crystal	space group	system	functional	remark	result	measured
Cu₂InScO₄	C2/m	-	DFT-HSE06	-	theoretical electronic band gap 2.6 eV	-
Hf₄ZrS₉Te	P3m1	[112̄0] axis strained uniaxially by -1.5%	optB88-vdW	-	atomic volume 23 Å3/atom	-
CuGaBr4	C2	-	DFT-r2SCAN	-	mean clamped-ion dielectric constant 3.667; isotropically averaged refractive index n(λ → ∞) 1.915	-
infinite-layer LaNiO₂	-	-	DFT-PBEsol	-	total magnetic moment per atom 0.0 μB per atom	-
Y₂Si₃Al₃	Pmmm	-	r2SCAN+SOC	-	density of states within about 0.2 eV of the Fermi energy 0.379 states/eV per atom	-
Ba₃HfTiSnO₉	P3m1	-	DFT-r2SCAN	-	mean clamped-ion dielectric constant 4.688; isotropically averaged refractive index n(λ → ∞) 2.165; Δn (ne − no) -0.010	-
SiGe	P3m1	-	DFT (LDA)	-	atomic volume 21 Å3/atom	-
SnPt₂S₂Te₂Se₂	Cm	-	HSE06+D3(BJ)	doubtful: it relaxed to a cell whose proportions differ from the given one's by over 8%	formation energy -0.5 eV per atom	-
MoCu2Al	P4mm	-	DFT-PBEsol	without LO-TO splitting	top zone-centre optical mode 333 cm-1	-
cinnabar HgTe	-	+3.6% shear, axes [112̄0] and [0001]	optB88-vdW	-	ΔE vs. the undeformed cell 2.028 meV atom⁻¹; τ 0.544 GPa	-
SrNiRuSiGe	C222₁	-	DFT-r2SCAN	-	density of states within about 0.4 eV of the Fermi energy 0.393 states/eV per atom; highest phonon frequency at q = 0 for the cell used in the calculation 416.8 cm-1; energy relative to the composition-weighted average of SrNiRuGe₂ and SrNiRuSi₂ in their I4̄m2 forms -4.342 meV atom⁻¹	-
Ca₂MgAsClI₂	Pm	-	DFT (LDA)	-	conduction-band effective mass 0.32 m0	-
Sn3SeTeS	C2	-	DFT-PBEsol	doubtful: the cell and its end members may not have kept one structure	energy relative to the composition-weighted average of Sn₃SeTe₂ and Sn₃SeS₂ in their Immm forms 21.64 meV atom⁻¹	-
NbCo₂	Fd3̄m	-	HSE12s	-	theoretical electronic band gap 0.0 eV	band gap = 0 eV (MgCu2 type, a metal, no gap)
SrLiBi	P6₃/mmc	-	DFT (LDA)	-	hole effective mass (harmonic mean over directions) 0.108 m0	-
Ta₂MoIr	Fm3̄m	fixed Ta₂NbIr cell	WC	-	theoretical electronic band gap 0.0 eV	-